* orthorhombic CsPbBr3 (Pnma, orthorhombic), +1.2% (001) biaxial strain: DFT-PBEsol E(ε) − E(0) 0.827 meV per atom, mean in-plane stress (negative in compression) 0.311 GPa
* Pb3CdTe4 (Imma), -2.4% biaxial strain in the (100) plane: DFT (LDA) E(ε) − E(0) 17.18 meV per atom, mean in-plane stress (negative in compression) -4.010 GPa
* orthorhombic CsCu2Br3 (Cmcm, orthorhombic), uniaxial strain ∥ [010]: +1%, transverse dimensions constant: PET-OMAD-S (machine-learned potential) E(ε) − E(0) 0.122 meV per atom, uniaxial stress (tension positive) 0.136 GPa
* tetragonal HfZrO4 (P-4m2, tetragonal), +0.5% (110) biaxial strain: MACE-MPA-0 (machine-learned potential) E(ε) − E(0) 0.692 meV per atom, mean in-plane stress (negative in compression) 1.892 GPa
* hexagonal WC, -0.5% (0001) biaxial strain: PET-OMat-S (machine-learned potential) E(ε) − E(0) 1.377 meV per atom, mean in-plane stress (negative in compression) -4.218 GPa
* monoclinic CrBiMoSb3 (Pm, monoclinic), +1.2% strain applied along the [100] axis: MACE-MPA-0 (machine-learned potential) E(ε) − E(0) 0.822 meV per atom, uniaxial stress (tension positive) 0.926 GPa
* beta-Si3N4, +0.5% strain applied along the [0001] axis: DFT (r2SCAN) E(ε) − E(0) 0.411 meV per atom, uniaxial stress (tension positive) 2.643 GPa
* 2H-CrSe2, -1% (0001) biaxial strain: rev-vdW-DF2 E(ε) − E(0) 2.526 meV per atom, mean in-plane stress (negative in compression) -2.119 GPa
* monoclinic Ga6AlInP8 (Pm, monoclinic), -0.8% strain applied along the [010] axis: CHGNet 0.3.0+D3(BJ) (machine-learned potential) E(ε) − E(0) 0.183 meV per atom, uniaxial stress (tension positive) -0.360 GPa
* monoclinic TaWCN (Cm, monoclinic), uniaxial strain ∥ [010]: +4.5%, transverse dimensions constant: SevenNet-0 (machine-learned potential) E(ε) − E(0) 30.82 meV per atom, uniaxial stress (tension positive) 19.09 GPa
* orthorhombic B4P2AsSb (Pmm2, orthorhombic), +2% strain applied along the [001] axis: DFT (LDA) E(ε) − E(0) 4.204 meV per atom, uniaxial stress (tension positive) 5.283 GPa
* rhombohedral LiYPCl (R3m, rhombohedral), +1.5% (0001) biaxial strain: r2SCAN+rVV10 E(ε) − E(0) 3.392 meV per atom, mean in-plane stress (negative in compression) 1.665 GPa
* hexagonal CsK2 (P63/mmc, hexagonal), -3% (0001) biaxial strain: DFT-PBEsol (remark: doubtful) E(ε) − E(0) 6.901 meV per atom
* corundum-type Ti2O3, -0.5% strain applied along the [11-20] axis: PET-OMat-S (machine-learned potential) E(ε) − E(0) 0.127 meV per atom, uniaxial stress (tension positive) -0.871 GPa
* Mo3IrCuAl3 (P3m1), +2% biaxial strain in the (0001) plane: PET-MAD-S 1.6 (machine-learned potential) E(ε) − E(0) 11.86 meV per atom, mean in-plane stress (negative in compression) 5.874 GPa
* Ca3AsSb (Pmm2), +1% biaxial strain in the (001) plane: vdW-DF-cx E(ε) − E(0) 1.479 meV per atom, mean in-plane stress (negative in compression) 0.658 GPa